Ru(0001)-(2×2) with 0.25 ML of O in hcp sites, surface Ru atom (bonded to H, O and 9 Ru, and to C of the adsorbate; 1.0 Å below the adsorbate-free surface's top heavy atom) beside the adsorbed product of the step RuCp2 → C10H9Ru* + H* (RuCp2 dissociates at a C-H bond of a ring), coverage 0.99 per nm²
functional: r²SCAN on r²SCAN+rVV10 geometries
remark: the product may have lower forms
Bader charge of Ru (ground state): 0.39 e
Bader charge of Ru (with the core hole, counting its charge): 0.05 e

clean RuAl(110), surface Ru atom (bonded to 6 Al and 4 Ru, and to C of the adsorbate; 0.1 Å above the adsorbate-free surface's top heavy atom; one of 2 alike) beside intact adsorbed CH3, coverage 1.00 per nm²
functional: r²SCAN on r²SCAN+rVV10 geometries
Bader charge of Ru (ground state): -1.52 e
Bader charge of Ru (with the core hole, counting its charge): -1.39 e